WMo₃Se₄Te₄ (P3m1)
functional: HSE06+D3(BJ)
computed Eg (direct): 0.792 eV

K₄InI₃Br₂ (C2/m)
functional: HLE16
computed Eg (direct): 3.796 eV